First-principles data

With WC, we obtain for trigonal SnSi2Ge3 (P3m1) (remark: doubtful) a DOS near EF (about ±0.2 eV) of 0.042 states/eV per atom.

Calculations on AlB2-type MgB2 (P6/mmm) with PW91 yield a DOS near EF (about ±0.2 eV) of 0.229 states/eV per atom and a mean Fermi speed of 8.437 10⁵ m/s.

With DFT-LDA, we obtain for a (11-20)-oriented surface of rhombohedral CoNiSi4 (R-3m) (film 7.5 angstroms in thickness) a DOS near EF (about ±0.2 eV) of 0.437 states/eV per atom.

Calculations on the (001) surface of Pd (Fd-3m) (6.6 Å film) with r2SCAN meta-GGA yield a DOS near EF (about ±0.2 eV) of 1.501 states/eV per atom.

Calculations on a (111)-oriented surface of L12 Fe3Pt (Pm-3m) (film 8.5 angstroms in thickness) with GGA-PBEsol yield a DOS near EF (about ±0.2 eV) of 1.216 states/eV per atom, a degree of spin polarisation around EF of -60.17 % and a maximum spin magnetic moment on a single atom of 2.782 Bohr magnetons.

Calculations on a (111)-oriented surface of Au (film 14.2 angstroms in thickness) with GGA-PBEsol yield a DOS near EF (about ±0.2 eV) of 0.295 states/eV per atom.

Calculations on a (100)-oriented surface of C54-TiSi2 (film 3.6 angstroms in thickness) with DFT-LDA yield a DOS near EF (about ±0.2 eV) of 0.733 states/eV per atom.

With GGA-PBE, we obtain for tetragonal ScV4N5 (P4/mmm) a DOS near EF (about ±0.2 eV) of 0.601 states/eV per atom.

Calculations on a (100)-oriented surface of orthorhombic PtNiAl2 (Pmn21) (film 4.1 angstroms in thickness) with GGA-PBE yield a DOS near EF (about ±0.2 eV) of 0.527 states/eV per atom.

With r²SCAN+rVV10, we obtain for a (110)-oriented surface of β1-NiZn (film 9.4 angstroms in thickness) a DOS near EF (about ±0.2 eV) of 0.453 states/eV per atom.

Calculations on a sheet of 3R-TaS2 (R3m) (4 layers) with WC yield a DOS near EF (about ±0.2 eV) of 0.732 states/eV per atom.

With DFT-LDA, we obtain for Zr3N2 (R-3c) a DOS near EF (about ±0.2 eV) of 0.417 states/eV per atom.

Calculations on monoclinic CoNiGeSi (P21/m) with GGA-PBE yield a DOS near EF (about ±0.2 eV) of 0.408 states/eV per atom.

Calculations on a (100)-oriented surface of monoclinic HfTiGe2Si2 (C2) (film 6.5 angstroms in thickness) with GGA-PBEsol (remark: doubtful) yield a DOS near EF (about ±0.2 eV) of 0.579 states/eV per atom.

Calculations on a (001)-cut slab of MgO (thickness ≈ 8 Å, Ni substituted for the outermost Mg) with GGA-PBEsol yield a DOS near EF (about ±0.2 eV) of 0.308 states/eV per atom, a degree of spin polarisation around EF of -53.11 % and a maximum spin magnetic moment on a single atom of 1.377 Bohr magnetons.

With WC, we obtain for B2 NiAl a DOS near EF (about ±0.2 eV) of 0.424 states/eV per atom.

With r2SCAN meta-GGA, we obtain for the (10-11) surface of OsPt4 (R-3m) (7.1 Å film) a DOS near EF (about ±0.2 eV) of 1.230 states/eV per atom.

With GGA-PBEsol, we obtain for a (100)-oriented surface of orthorhombic WGeSi (Cmcm) (film 9.2 angstroms in thickness) (remark: doubtful) a DOS near EF (about ±0.2 eV) of 0.499 states/eV per atom.

With DFT-LDA, we obtain for a freestanding sheet of monoclinic MoReS4 (C2/m) (layer number N = 1) a DOS near EF (about ±0.2 eV) of 0.517 states/eV per atom.

Calculations on a (010)-cut slab of TiPtSi2 (~11 Å thick, indexed on the ordered crystal's axes, outermost Si replaced by Al) with GGA-PBE yield a DOS near EF (about ±0.2 eV) of 0.737 states/eV per atom.

With PW91, we obtain for a (10-10)-cut slab of Ag (thickness ≈ 10 Å, Pd substituted for the outermost Ag) a DOS near EF (about ±0.2 eV) of 0.314 states/eV per atom.

With GGA-PBE, we obtain for the (10-10) surface of Au2CuSn3 (P-3m1) (3.7 Å film) (remark: doubtful) a DOS near EF (about ±0.2 eV) of 0.587 states/eV per atom.

Calculations on a (100)-oriented surface of orthorhombic PdNiGeSi (Pmn21) (film 3.4 angstroms in thickness) with AM05 yield a DOS near EF (about ±0.2 eV) of 0.486 states/eV per atom.

With r²SCAN+rVV10, we obtain for a (010)-oriented surface of orthorhombic TiSi (Cmmm) (film 16.8 angstroms in thickness) a DOS near EF (about ±0.2 eV) of 0.588 states/eV per atom.